First-principles data

We ran r²SCAN+rVV10 on V2OBr2 (P-3m1) and found that its magnetic moment per atom is 0.00 Bohr magnetons per atom.
When MnGd2C2Br (Amm2) is calculated with DFT-PBE, the magnetic moment per atom is 0.00 Bohr magnetons per atom.
We ran r²SCAN+rVV10 on TlCuThPo3 (Cmcm) and found that its magnetic moment per atom is 0.00 Bohr magnetons per atom.
When MnHfTa2O6 (manganese hafnium tantalum oxide) (Imm2) is calculated with r²SCAN+U (remark: the magnetic order is undecided), the magnetic moment per atom is 0.50 Bohr magnetons per atom.
We ran DFT-PBE on Co2PtAl4 intermetallic (P4/mmm) and found that its magnetic moment per atom is 0.11 Bohr magnetons per atom.
We ran DFT-r2SCAN on BiGeOsO6 (P312) and found that its magnetic moment per atom is 0.00 Bohr magnetons per atom.
When Lu2CI2 (P-4m2) is calculated with r²SCAN+rVV10, the magnetic moment per atom is 0.00 Bohr magnetons per atom.
When LiScTl (P-6m2) is calculated with DFT-r2SCAN, the magnetic moment per atom is 0.00 Bohr magnetons per atom.
We ran DFT-PBE on Cs7Au3Sn4 intermetallic (P-43m) and found that its magnetic moment per atom is 0.00 Bohr magnetons per atom.
When PdPtI4 (palladium platinum iodide) (P-1) is calculated with optB86b-vdW, the magnetic moment per atom is 0.00 Bohr magnetons per atom.
We ran DFT-PBE on Na3BiO3 (sodium bismuth oxide) (R3m) and found that its magnetic moment per atom is 0.00 Bohr magnetons per atom.
When NaSn3 intermetallic (I4132) is calculated with DFT-r2SCAN, the magnetic moment per atom is 0.00 Bohr magnetons per atom.
We ran DFT-r2SCAN on ZrMnGe (zirconium manganese germanide) (Pnma) and found that its magnetic moment per atom is 0.00 Bohr magnetons per atom.
When LuHBr2 (P63/mmc) is calculated with r²SCAN+rVV10, the magnetic moment per atom is 0.00 Bohr magnetons per atom.
When KAu intermetallic (P63/mmc) is calculated with DFT-r2SCAN, the magnetic moment per atom is 0.00 Bohr magnetons per atom.
When BiAsS3 (R3c) is calculated with HSE06+D3, the magnetic moment per atom is 0.00 Bohr magnetons per atom.